DFT results

Fe13Ge3 (Pm-3m), +1.5% uniaxial strain along [110] by r²SCAN → density of states within about 0.4 eV of the Fermi energy 0.629 states/eV per atom, spin polarization around the Fermi energy -44.09 %, max. atomic spin moment ms 2.889 μ_B, strain-induced change in total energy -0.072 meV per atom, σ (uniaxial, tension positive) 0.692 GPa